TiRe (B2) at Re richness 0
functional: our DFT code (PBE, five facets)
relative surface area of {100} faces: 94.4 %
dominant-facet area fraction: 94.4 %
work-function variation: 46 meV
average surface stress: 0.463 N/m

ScCo (B₂) system at a degree of Co richness of 0
functional: our DFT code (PBE, five facets)
relative surface area of {100} faces: 81.0 %
average work function: 3.32 eV
average surface stress: 0.171 N/m

Al3Zr (L12) at Zr richness 0.65
functional: Quantum ESPRESSO (PBE, unrelaxed)
relative surface area of {100} faces: 19.1 %
average work function: 4.26 eV